Crystal, Space group, Method, Remark, Result
Mg2NiO3, Immm, TM, doubtful: it includes the strain energy of another functional's geometry, heat of formation -2.21 eV/atom
Pb₂MgGeS₄, "Pmm2, orthorhombic", DFT (r2SCAN), doubtful, mean nearest-neighbor separation 2.707 Å; c lattice constant 8.093 Å